DFT results

Compound & Symmetry & System & Functional & Result \\
\hline
C40 chromium disilicide & - & ε$_{biax}$ = -1.5% in the (0001) plane & PBE & strain normal to the (0001) plane 0.808 % \\
tetragonal scandium tantalate (ScTaO$_4$) & P$\bar{4}$m2, no. 115 & - & WC & calculated band gap 2.57 eV \\